Calculated properties

crystal	symmetry	system	functional	result	experimental value
OV⁰ in 3C-SiC at (−0.3, −0.3, 0)% strain	-	-	ΔSCF r2SCAN with Berry-phase dipoles	permanent dipole moment change Δμz -0.635 D	-
Al2O3: the α-Al2O3(0001) surface with 2 Cl and 2 H added, structure 9530a8	-	-	DFT (r2SCAN)	E − E_initial -1.88 eV	-
uranyl metaborate (UB2O6)	C2/c, No. 15	-	r2SCAN+rVV10	theoretical density 5.27 g/cm3; E_hull (compound itself excluded from the hull) -12 meV/atom; cohesive energy (E_coh) 6.85 eV atom⁻¹	density 5.1 g/cm³ (calculated from X-ray cell, X-ray diffraction)
Br–Si(μ-O)Si–H surface dimer	-	-	Quantum ESPRESSO (PBE, equivalent core)	ΔBE(Si 2p, right atom) 1.07 eV	-
ScAlCO	P6_3mc, No. 186	-	hybrid DFT (HSE06)	formation enthalpy -1.85 eV atom⁻¹	-
Ca3Al2Si3O12	Ia-3d, No. 230	-	HSE06+D3	theoretical Eg (direct) 7.26 eV; theoretical density 3.69 g/cm3	density 3.595 g/cm³ (grossularite, 298 K)
thorium nitride chloride (ThNCl)	P4/nmm, No. 129	-	hybrid DFT (HSE06)	theoretical Eg (direct) 3.96 eV	-
B-doped Si with a doping level of 10^19.4 cm⁻³ and a growth temperature of 900 °C	-	-	VASP (PBEsol with hybrid band edges)	log10 of the free hole concentration p in cm⁻³ 19.40; acceptor level measured from the valence-band edge 0.0274 eV; dopant supersaturation 0.0196 eV	-
ScHf10N12	C2/m	(110) surface	DFT (r2SCAN)	specific surface energy 2.15 J m⁻²	-
Mn(OH)2·2H2O	C2/m, No. 12	-	r2SCAN+rVV10	magnetization M 0.27 Bohr magnetons per atom	-
BaCuAu	P-6m2, No. 187	(0001) slab	DFT-PBE	work function Φ 2.03 eV	-
thallium monosulfide (TlS)	Fm-3m, No. 225	(331) slab	DFT-PBE	work function Φ 4.41 eV	-
NaRa3SbO6	Cmcm, No. 63	-	DFT (r2SCAN)	magnetization M 0.00 Bohr magnetons per atom	-
PdAu2TiO6	P-1, No. 2	-	rev-vdW-DF2	theoretical E_gap 0.08 eV	-
K2PdAs2	Cmcm, No. 63	H_i	the study of a defect (r2SCAN, against HSE06's band edges)	mid-gap defect formation energy in the most favourable chemical-potential limit 1.44 eV	-
CsPd3Pb5	P6/mmm, No. 191	ISPIN = 1	r2SCAN+rVV10	formation enthalpy -0.24 eV atom⁻¹	-